crystal; space group; system; method; result; measured
thallium zinc fluoride Tl₂ZnF₄; I4/mmm, No. 139; -; HSE; calculated Eg 4.91 eV; -
strontium iron oxide Sr₂Fe₂O₅; Cmmm, No. 65; transition: Néel; r2SCAN+U fit to orders, Monte Carlo; Néel point from a spin-model fit to magnetic orders 756 K; Sr2Fe2O5 (Ima2): Néel temperature 700 K
Sr2NiIrO6; R-3; -; r²SCAN; "calculated density 7.19 g/cm³; signed distance to the hull of all other phases (positive above) -42 meV/atom; cohesive energy 5.17 eV/atom"; -
CrB; Cmcm; -; r²SCAN; enthalpy of formation -0.41 eV/atom; formation enthalpy -75.4 kJ/mol (orthorhombic)
cobalt chromium oxide CoCrO₄; Cmcm, No. 63; -; GGA-PBE; "calculated density 4.05 g/cm³; signed distance to the hull of all other phases (positive above) 14 meV/atom; cohesive energy 5.06 eV/atom; D(EF) 0.31 per eV per atom"; CoCrO4 (phase not stated): density 4 g/cm³ (298 K)
BiOF; P31m, No. 157; -; r2SCAN+D4; enthalpy of formation -1.83 eV/atom; -
strontium cadmium hafnium oxide SrCdHf₂O₆; Imm2, No. 44; -; HSE; calculated Eg 4.33 eV; -
lead thorium oxide Pb₂ThO₄; P4/nmm, No. 129; -; r2SCAN+rVV10; "G 36 GPa; Young's modulus 87 GPa"; -
RbFe₂Cl₂F₅; P2₁/m, No. 11; -; r2SCAN+rVV10; calculated Eg 1.94 eV; -
YNi₅ intermetallic; P6/mmm, No. 191; -; GGA-PBE; "calculated density 7.75 g/cm³; signed distance to the hull of all other phases (positive above) -32 meV/atom; cohesive energy 4.99 eV/atom; D(EF) 0.85 per eV per atom"; density 7.76 g/cm³ (CaCu5 type, X-ray density from lattice constants)
Na₃AsF₆; Aem2, No. 39; -; r2SCAN+rVV10, harmonic; "min. optical phonon freq. at Γ (DFT-r2SCAN, neg. if imag.) 29 cm-1; highest Γ-point phonon frequency without LO-TO splitting (r2SCAN) 675 cm-1; lowest r2SCAN phonon frequency at zone-boundary points q = G/2 (negative if imaginary) 16 cm-1; frequency of the most unstable phonon mode from r2SCAN (negative, or 0 if all modes are stable) 0 cm-1; ω_max (r2SCAN) 696 cm-1; mean vibrational frequency from the r²SCAN functional 248 cm-1"; -
silver iron aluminum sulfide Ag₅Fe₃Al₂S₁₀; C2, No. 5; -; r²SCAN; "highest magnetic moment on any atom 3.50 μ_B; saturation magnetisation μ_0M_s 0.00 T; FM stabilisation energy against the most favourable competing order -342 meV per magnetic atom"; -